Calculated properties

RuAl2 (I4/mmm), neutral H interstitial, 27-atom cell | r2SCAN meta-GGA | calculated E_LUMO − E_HOMO: 0.000 eV
ordered Ge0.75Si0.25 (P3m1), silicon-site indium (site 3 of 3), 1 in 9 | GFN1-xTB (tight binding) | calculated E_LUMO − E_HOMO: 0.000 eV
CdHgSeTe (Pmm2), Cl substituting for Te, 25% Cl | GGA-PBE | calculated E_LUMO − E_HOMO: 0.000 eV
ordered Sn0.125Si0.375Ge0.5 (Pmm2), neutral germanium vacancy (next to 2 Si and 2 Sn), 32-atom cell | GGA-PBE | calculated E_LUMO − E_HOMO: 0.000 eV
FeAs2 (Pnnm), neutral As-on-Fe antisite, 24-atom cell | GGA-PBEsol (remark: doubtful: the moment doesn't fit the electron count, so bands are partly filled on this k-mesh) | calculated E_LUMO − E_HOMO: 0.000 eV
ordered GaSe0.625S0.375 (P3m1), gallium-site silicon (site 5 of 8), 12.5% Si | HSE06 hybrid DFT | calculated E_LUMO − E_HOMO: 0.000 eV
bulk Janus 2H-MoSSe, neutral native sulfur interstitial, under +1.5% of biaxial strain in the (0001) plane, 24-atom cell | r2SCAN meta-GGA | calculated E_LUMO − E_HOMO: 0.104 eV
beta-Ge3N4, neutral nitrogen vacancy (site 2 of 2), 28-atom cell | GGA-PBEsol | calculated E_LUMO − E_HOMO: 0.000 eV
Si6CGe5 (Pmm2), silicon-site boron (site 2 of 4), 1 in 12 | HSEsol (remark: doubtful: the step to a band edge, which was taken from another method's bands, may not hold here) | calculated E_LUMO − E_HOMO: 0.000 eV
Ga2AlSb3 (P3m1), neutral Sb vacancy (site 2 of 6), 36-atom cell | PBE+D3 | calculated E_LUMO − E_HOMO: 0.000 eV
ordered Sn0.0625Ge0.0625Si0.875 (P-42m), neutral silicon vacancy (site 5 of 5), 32-atom cell | GFN1-xTB (tight binding) | calculated E_LUMO − E_HOMO: 0.000 eV
orthorhombic Sb2Se3, antimony-site silicon (5-fold site), 6.25% Si | HSE06@PBE | calculated E_LUMO − E_HOMO: 0.519 eV | total spin moment per cell: 1 μ_B | largest local magnetic moment (spin contribution): 0.180 μ_B
GeSi5 (I-4m2), silicon-site boron (site 1 of 3), 1 in 25 | GGA-PBEsol | calculated E_LUMO − E_HOMO: 0.000 eV
SiGe (P3m1), neutral Si vacancy (site 2 of 6), 48-atom cell | HSE06 hybrid DFT (remark: doubtful: the moment doesn't fit the electron count, so bands are partly filled on this k-mesh) | calculated E_LUMO − E_HOMO: 0.000 eV | total spin moment per cell: 1 μ_B | largest local magnetic moment (spin contribution): 0.173 μ_B
Bi3SbSeTe5 (P1), neutral selenium antisite on the tellurium site (site 2 of 5), 30-atom cell | PBE+D3(BJ) | calculated E_LUMO − E_HOMO: 0.026 eV
Mg2CdO3 (P-3m1), oxygen-site phosphorus (next to 3 Cd and 3 Mg), 1 in 12 | GGA-PBEsol | calculated E_LUMO − E_HOMO: 0.000 eV
PbBi2Sb2Te7 (P3m1) | PBE+D3(BJ) | calculated E_LUMO − E_HOMO: 0.156 eV
ordered TaAs0.75P0.25 (C2), arsenic-site germanium (site 2 of 2), 1 in 12 | r²SCAN+D3(BJ)-ATM (remark: doubtful) | calculated E_LUMO − E_HOMO: 0.000 eV
InGaSSe (P-6m2), neutral sulfur vacancy, 32-atom cell | HSE06 hybrid DFT | calculated E_LUMO − E_HOMO: 0.641 eV
SnGe3Si8 (P3m1), silicon-site aluminum (site 4 of 8), 1 in 24 | GFN1-xTB (tight binding) | calculated E_LUMO − E_HOMO: 0.000 eV
ordered PbS0.25Se0.75 (P4/mmm), sulfur-site arsenic, 1 in 4 | GGA-PBE | calculated E_LUMO − E_HOMO: 0.000 eV
B2PAs (P-4m2), neutral B vacancy, 32-atom cell | HSEsol | calculated E_LUMO − E_HOMO: 0.000 eV
MgCoGeO4 (Imma), Sn substituting for Ge, 1 in 4 | HSE06 hybrid DFT | calculated E_LUMO − E_HOMO: 3.133 eV | total spin moment per cell: 0.000 μ_B | largest local magnetic moment (spin contribution): 2.502 μ_B
zinc blende InP (F-43m), neutral native indium interstitial, 32-atom cell | WC | calculated E_LUMO − E_HOMO: 0.000 eV
ordered Al0.25In0.75P (P-43m), neutral indium antisite on the phosphorus site, 32-atom cell | HSE06 hybrid DFT | calculated E_LUMO − E_HOMO: 0.230 eV | total spin moment per cell: 2 μ_B | largest local magnetic moment (spin contribution): 0.143 μ_B
WMoSe2Te2 (P3m1), neutral tellurium vacancy (site 3 of 4), 36-atom cell | rev-vdW-DF2 | calculated E_LUMO − E_HOMO: 0.131 eV
ZnSnPAs (Pmm2), zinc-site copper, 1 in 8 | GGA-PBE | calculated E_LUMO − E_HOMO: 0.000 eV
CoCl2, Li substituting for Co in a sheet, 14.3% Li | HSE03 | calculated E_LUMO − E_HOMO: 0.148 eV | total spin moment per cell: 19 μ_B | largest local magnetic moment (spin contribution): 2.720 μ_B
Si6GeSn5 (P3m1), tin-site gallium (site 5 of 5), 1 in 15 | rev-vdW-DF2 | calculated E_LUMO − E_HOMO: 0.000 eV
CuAu-ordered In0.5Ga0.5Sb (P-4m2), neutral antimony vacancy, 32-atom cell | GGA-PBE | calculated E_LUMO − E_HOMO: 0.000 eV